| Crystal | Symmetry | Theory | Remark | E$_{FM}$ − E$_{AFM}$ for the lowest antiparallel configuration (RPA) [meV per magnetic atom] |
|---|---|---|---|---|
| KNi$_3$O$_{11}$P$_3$ | No. 14 | derived from the RPA on the spins' coupling (on r2SCAN+U's orbitals) | too small to rank the orders | 0.2 |
| MnSnF4 | Cmc21 | derived from the RPA on the spins' coupling (on r2SCAN+U's orbitals) | - | 12 |
| Cr$_3$Fe$_2$MgO$_8$ | No. 160 | derived from the RPA on the spins' coupling (on r2SCAN+U's orbitals) | - | 44 |
| GeO$_9$V$_3$ | No. 9 | derived from the RPA on the spins' coupling (on r2SCAN+U's orbitals) | too small to rank the orders | 0.2 |
| NiGaCrO4 | P4122 | derived from the RPA on the spins' coupling (on r2SCAN+U's orbitals) | - | 8.2 |
| Cl$_6$Mg$_2$V | No. 12 | derived from the RPA on the spins' coupling (on r2SCAN+U's orbitals) | - | 12 |
| ScV2O6 | Cm | derived from the RPA on the spins' coupling (on r2SCAN+U's orbitals) | too small to rank the orders | 0.0 |
| beta-Mn2V2O7 | C2/m | derived from the RPA on the spins' coupling (on r2SCAN+U's orbitals) | too small to rank the orders | 0.6 |
| delafossite AgFeO2 | R-3m | derived from the RPA on the spins' coupling (on r2SCAN+U's orbitals) | - | 14 |
| alpha-FeNaO$_2$ | - | derived from the RPA on the spins' coupling (on r2SCAN+U's orbitals) | too small to rank the orders | 0.8 |
| Cs2MoF6 | P-3m1 | derived from the RPA on the spins' coupling (on r2SCAN+U's orbitals) | too small to rank the orders | 0.1 |
| F$_2$OV | No. 9 | derived from the RPA on the spins' coupling (on r2SCAN+U's orbitals) | - | 6.7 |
| monoclinic FeC$_2$O$_4$·2H$_2$O | - | derived from the RPA on the spins' coupling (on r2SCAN+U's orbitals) | too small to rank the orders | 3.5 |
| O$_9$Sc$_4$V$_2$ | No. 165 | derived from the RPA on the spins' coupling (on r2SCAN+U's orbitals) | - | 6.5 |
| BaDy2NiO5 | Immm | derived from the RPA on the spins' coupling (on r2SCAN+U's orbitals) | - | 57 |
| Br$_2$Fe$_2$O$_5$Sr$_3$ | No. 139 | derived from the RPA on the spins' coupling (on r2SCAN+U's orbitals) | - | 263 |
| Sr2PbO4-type GeMn$_2$O$_4$ | - | derived from the RPA on the spins' coupling (on r2SCAN+U's orbitals) | - | 71 |
| Fe$_2$O$_5$Ti | No. 63 | derived from the RPA on the spins' coupling (on r2SCAN+U's orbitals) | - | 113 |
| CaCrF$_6$ | No. 148 | derived from the RPA on the spins' coupling (on r2SCAN+U's orbitals) | too small to rank the orders | 0.0 |
| Ni$_2$O$_9$V$_4$ | No. 9 | derived from the RPA on the spins' coupling (on r2SCAN+U's orbitals) | - | 41 |
| F$_5$MoTl$_2$ | No. 62 | derived from the RPA on the spins' coupling (on r2SCAN+U's orbitals) | - | 26 |
| CaMnSe$_2$ | No. 166 | derived from the RPA on the spins' coupling (on r2SCAN+U's orbitals) | too small to rank the orders | -1.3 |
| MnO$_{24}$P$_6$Ti$_3$V$_2$ | No. 146 | derived from the RPA on the spins' coupling (on r2SCAN+U's orbitals) | - | 11 |
| MnO$_4$Sc$_2$ | No. 227 | derived from the RPA on the spins' coupling (on r2SCAN+U's orbitals) | - | 3.4 |
| FeMnO$_5$Y | No. 55 | derived from the RPA on the spins' coupling (on r2SCAN+U's orbitals) | - | 61 |
| F$_6$Mg$_2$Mn | No. 136 | derived from the RPA on the spins' coupling (on r2SCAN+U's orbitals) | too small to rank the orders | 0.0 |
| CuGd$_3$O$_6$ | No. 36 | derived from the RPA on the spins' coupling (on r2SCAN+U's orbitals) | - | 8.6 |
| As$_2$Mn$_3$O$_8$ | No. 14 | derived from the RPA on the spins' coupling (on r2SCAN+U's orbitals) | - | 7.7 |
| NiTiTeO6 | P-31c | derived from the RPA on the spins' coupling (on r2SCAN+U's orbitals) | - | 3 |
| FeIn(BO3)2 | R-3 | derived from the RPA on the spins' coupling (on r2SCAN+U's orbitals) | - | 5.2 |
| GeMnO$_3$ ilmenite | - | derived from the RPA on the spins' coupling (on r2SCAN+U's orbitals) | - | 38 |
| BaF$_5$Mn | No. 19 | derived from the RPA on the spins' coupling (on r2SCAN+U's orbitals) | - | 0.6 |